DFT results

* single-crystal rhenium with (0001) surface orientation: RPBE workfunction 4.8 eV
* butanal adsorbed on β-Si3N4(0001) with 6.0 NH2 and 6.0 NH per nm², coverage 0.67 per nm², reacted: C4H10NO (with NH2 from the surface, on Si): HSE06-D3//r2SCAN+rVV10 (remark: not checked against measurements; other products may be lower) ΔE_ads, reactive, from the gas phase (exothermic < 0) -1.12 eV
* loss of one H atom from adsorbed CHCHCHCHC to the surface, forming CHCCHCHC* and H*, on Al-terminated CuAl2(001) (θ phase): r2SCAN+rVV10//rev-vdW-DF2 (remark: the same calculation in rev-vdW-DF2 missed its lab check) barrier height from the adsorbed reactant to the transition state 0.54 eV
* freestanding (001)-oriented monoclinic HfO2 (P21/c) thin film with a thickness of 6 cation layers, 2×1 cell, bare, doped with 2 Al for Hf and 1 O vacancy per 53 Å² cell, dopants in the outermost cation layer: one-shot HSE06 on r2SCAN+rVV10 orbitals and geometries (remark: the same calculation in r2SCAN+rVV10 missed its lab check) segregation energy relative to the film center (negative = favorable) -1.060 eV per Al